orthorhombic Sr7Sn3O2 [#65] by DFT (r2SCAN) → mean atomic volume 28.4 Å³ per atom
rhombohedral ordered Sn0.2Ge0.8Te0.8Se0.2 [#160] by vdW-DF-cx → magnetization M 0.00 μB/atom
orthorhombic InGa2N3 [#36] by TASK → theoretical energy difference ΔEg between the smallest direct and fundamental band gaps in TASK 0.00 eV
orthorhombic ordered Ga2Te2.5S0.5 [#25] by r2SCAN+rVV10 → magnetization M 0.00 μB/atom
tetragonal Sr2NiMoO6 [#87], (100)-oriented surface by band alignment (HSE06, as a correction to r2SCAN+U+rVV10) (remark: about 0.7 eV less on a face of like energy) → Ev(GaAs) − Ev (HSE06, lowest-energy facet) 1.64 eV
monoclinic TiTe3 [#11], (100)-oriented surface by rev-vdW-DF2 → E_vac − EF 4.88 eV
tetragonal Hf5FeSb2 [#140] by DFT (r2SCAN) → magnetization M 0.32 μB/atom
cubic Y3AlO [#221] by DFT (r2SCAN) → formation energy per atom -1.48 eV/atom
monoclinic ordered Ca4Ta5.5Nb0.5O19 [#3] by r2SCANh → theoretical SOC-corrected band gap 4.08 eV, density 6.33 g cm⁻³, energy relative to the most stable decomposition products 119 meV atom⁻¹
tetragonal CaScBi [#129] by r2SCAN+rVV10 → bulk modulus K 47 GPa
monoclinic Ba(BrO3)2 [#15] by hybrid DFT (HSE06) → electron complexity factor (HSE06) 3.4, effective mass m* of electrons along the axis of smallest mass from the HSE06 hybrid functional 0.79 m_0, maximum eigenvalue of the electron effective mass tensor at the HSE06 level 16.45 m_0, minimum same-k energy spacing from the lowest conduction band to the next near the conduction band minimum in HSE06 0.30 eV, assured Nv*K* for electrons (HSE06) 3.2, assured DOS mass md* for electrons from HSE06 2.97 m_0
cubic ordered Mg0.75Zn0.25Te [#215], Li(i) by r2SCAN+rVV10 → change in total cell magnetisation on addition of one lithium atom 1 Bohr magnetons
B2 MnRh by DFT (r2SCAN) → lowest antisite pair formation energy 1.78 eV
triclinic BiIn15Te8Se16 [#1], non-spin-polarized by HSEsol → mean atomic volume 34.4 Å³ per atom
rhombohedral NaMg4P3 [#166], B(i) by DFT (r2SCAN) → binding energy for single-B insertion -2.90 eV, change in cell volume induced by one extra boron atom 21.3 Å3, change in total cell magnetisation on addition of one boron atom 1 Bohr magnetons
tetragonal ordered Mg0.25Cd0.5Zn0.25Te [#82] by derived from HSE06, and from the study of doping limits (r2SCAN+rVV10, against HSE06's band edges) → Fermi energy range ΔEF between the two doping limits 2.06 eV